Computed values

With r²SCAN, we obtain for Mg at the Σ11 (332)[1-10] symmetric tilt grain boundary in bcc Mo (segregation site: most compressed Mo, boundary area per solute atom = 0.93 nm²) (remark: this method missed its lab check) a segregation energy relative to a substitutional site in bulk Mo (negative = favorable segregation) of 0.36 eV.